Computed values

With r²SCAN+rVV10//rev-vdW-DF2, we obtain for the reaction CH3CH2OH* → CH2CH2OH* + H* on Rh(111) precovered with 3.0 CH2CHCH2 per nm² (1.01 nm² cell) (remark: the same calculation in rev-vdW-DF2 missed its lab check on clean surfaces' barriers; the slab's lower magnetic state isn't used) a reaction barrier measured from the adsorbed reactant of 0.76 eV and an Ea of the reverse step, with the products adsorbed apart as the reference of 0.70 eV.
With r²SCAN+rVV10 on rev-vdW-DF2 geometries, we obtain for an ordered monolayer of the phosphonic acid C12H24F3O3P (R-PO(OH)2 → RPO3H* + ½ H2, R = 12,12,12-trifluorododecyl) on pristine Pt(111) (5 molecules per nm², 1 per cell) (remark: not checked against measurements) a work function of the bare surface of 5.84 eV.
Calculations on Al-site Mo in AlN (charge +1, spin 1, about C3v symmetry, nucleus: Al with 4 N at 1.87 to 1.91 Å, 3.18 Å from the atom with the most spin, mean of 6 alike) with DD-PBE0 on HSE06 geometries (remark: the isotropic part lacks core polarization) yield a ²⁷Al isotropic hyperfine coupling constant of 9.90 MHz and a ²⁷Al dipolar hyperfine coupling b (A∥ = a_iso + 2b) of 1.02 MHz.
With LAK on r²SCAN geometries, we obtain for a Ga atom (bonded to 4 O; to 5 O without the defect; 2.22 Å from the defect) at an O vacancy holding one H (charge +1; as H on metal; the missing O was bonded to 1 In and 3 Ga; nearest metals Ga at 1.9 Å, Ga at 1.9 Å, Ga at 2.2 Å, In at 2.3 Å and Ga at 3.4 Å) in amorphous indium gallium oxide with an atomic In:Ga ratio of 1:2 (remark: such values missed their lab check; a learned potential made the glass; the sign means little, as η is near 1) a C_Q (e²qQ/h) of ⁷¹Ga of -20.0 MHz.
Calculations on an In atom (bonded to 5 O; 3.35 Å from the defect) at interstitial H (charge -1; as H on metal; nearest metals Zn at 1.7 Å, Ga at 1.9 Å, Zn at 2.4 Å, Ga at 2.5 Å and In at 3.4 Å) in amorphous In-Ga-Zn oxide (In:Ga:Zn = 1:2:1) with r2SCAN (remark: not checked against measurements; a learned potential made the glass; usually not the lowest form at this charge; without the cell's charged background, about 0.2 eV higher per unit of positive charge; with the core hole its sign may differ) yield an initial-state chemical shift of the In 1s binding energy from its mean in the defect-free film of 0.18 eV and an initial-state In 1s core-level binding energy shift relative to the same atom in the defect-free structure of 0.11 eV.
With HSE06+rVV10 on r²SCAN+rVV10 geometries, we obtain for V adatom on free-standing O-doped 1H-MoTe₂ monolayer (one upper-face Te replaced by O) (remark: the same calculation in r2SCAN+rVV10 missed its lab check) an E_sheet + E_free atom − E_sheet+atom at the most stable site of 3.59 eV, a saddle-point energy for passing through, measured from the free-atom limit of -0.91 eV, a most favourable site energy, adatom on the perfect sheet taken as zero of -1.95 eV and an ETS for penetration vs. adatom on the pristine sheet of 0.73 eV.
With r²SCAN with semicore states, we obtain for an O atom (bonded to 2 In and 1 Zn at 1.96 to 2.14 Å) in amorphous phase of In-Ga-Zn-O with 5:1:3 cation stoichiometry (defect-free, quenched sample 6) (remark: such values missed their lab check; a learned potential made the glass) a ¹⁷O quadrupolar coupling constant C_Q of 4.01 MHz.
Calculations on diffusion of the F_N-Va_N complex in rock-salt ZrN (path: the lowest for long-range travel) with PBEsol (remark: not checked against measurements) yield a migration energy ΔEm of 2.59 eV, a migration volume (positive if pressure raises the barrier) of 6.3 Å3, a strain derivative of the migration barrier for biaxial strain in the (001) plane (tensile positive), minimum over orientations of -227 meV/%, a strain derivative of the migration barrier for biaxial strain in the (001) plane (tensile positive), maximum over orientations of -114 meV/%, a (∂Em/∂ε)_min over orientations, uniaxial stress along [100], tension positive of -120 meV/% and a (∂Em/∂ε)_max over orientations, uniaxial stress along [100], tension positive of -25 meV/%.
Calculations on Ta diffusion via vacancies in Al₃Ru₂ in I4/mmm, No. 139 (starting from Ta on Ru's site and a vacancy of Ru, whose lowest pair has Ta moved to Al's site) with r2SCAN yield a QTAIM (Bader) net atomic charge of Ta at the saddle point of 0.35 e, a local magnetic moment on Ta in the transition state of 0 μB, a transition-state relaxation volume of 12.1 Å3, a minimum Ta-Al distance at the transition state of 2.68 angstrom and a minimum Ta-Ru distance at the transition state of 2.75 angstrom.
With RPBE on rescaled r²SCAN geometries, we obtain for a free-standing 3.15 nm thick (100) film of OsAl in Pm-3m (21 atomic layers, both faces Al-terminated, 300 K, current along [011]) (remark: not checked against measurements) a ballistic conductance per width G/W at -0.2 eV relative to the Fermi level of 52.1 G₀/nm, a ballistic conductance per width G/W at -0.1 eV relative to the Fermi level of 49.0 G₀/nm, a ballistic conductance per width G/W at +0.1 eV relative to the Fermi level of 42.4 G₀/nm and a ballistic conductance per width G/W at +0.2 eV relative to the Fermi level of 37.6 G₀/nm.
Calculations on Siᵢ migration in TaN in P-62m, No. 189 with RPBE on r²SCAN geometries (remark: not checked against measurements; may not be converged with the cell's size; a lower path may be missing) yield a highest saddle-point energy along the Si diffusion path relative to bulk Si of 9.43 eV.
With CCSD(T)//ωB97X-D3(BJ), we obtain for the gas-phase dissociative ionization e⁻ + MoCl2(PMe3) → MoCl(PMe3)⁺ + Cl + 2 e⁻ (remark: not checked against measurements) a minimum energy thermochemically required for the reaction at 0 K of 10.57 eV.
With HSE06, we obtain for Mg on Hf's site near the interface of amorphous HfO2 on amorphous SiO2 (0.2 Å into the amorphous SiO2 from interface 2, at a site bonded to 7 O) (remark: one site in one model) a M_tot (spin) for charge state 0 of 0.00 μB, a shortest interatomic distance from the Mg atom to a bonded neighbour, O, charge state 0 of 1.962 angstrom and an IAO-based partial atomic charge on Mg at total charge 0 of 1.67 e.
With r²SCAN on r²SCAN+rVV10 geometries, we obtain for γ-InSe (R3m) with P on 3.12% of the Se sites (5.3×10²⁰ cm⁻³) (bulk layered crystal, periodic array of neutral dopants, site beside 3 In (in its layer's lower half, along z), at the undoped r2SCAN+rVV10 lattice, site symmetry 3m, no spin-orbit coupling) (remark: the same calculation in HSE06 missed its lab check; another form is close in energy, and other methods may prefer it) a computed change in Eg on adding as many holes to the undoped host in jellium of 0.017 eV, a blue shift of the absorption edge of the undoped host at the same hole concentration in jellium of 0.627 eV, an optical effective mass m*_opt of the dopant-free host with as many holes and a uniform neutralizing background of 0.551 mₑ and an unscreened plasma energy of the undoped host at the same hole concentration with a jellium background of 1.15 eV.
Calculations on the reaction 7 Al(CH3CH(CH2)CH3)3(g) + Zr(N(CH3)2)4(g) → ZrAl3(s) + 4 Al(CH3CH(CH2)CH3)2(N(CH3)2)(g) + 13 CH3C(CH2)CH3(g) + 13/2 H2(g) with RPBE//rev-vdW-DF2 (remark: this method missed its lab check, putting depositions too far uphill) yield a ΔEel for the reaction of 4.62 eV, a Gibbs free energy change at 200 °C for gaseous reactants and products each at 1 bar of -7.75 eV, a Gibbs free energy change at 300 °C for gaseous reactants and products each at 1 bar of -9.95 eV and a Gibbs free energy change at 400 °C for gaseous reactants and products each at 1 bar of -12.16 eV.
With r²SCAN+rVV10//rev-vdW-DF2, we obtain for the reaction CF3C(O)CC(CF3)O* → CF2C(O)CC(CF3)O* + F* on Al/Cu-terminated η2-CuAl(001) (axes b < c < a) (remark: not checked against measurements) a reaction energy at infinite separation of the adsorbed species of -1.93 eV.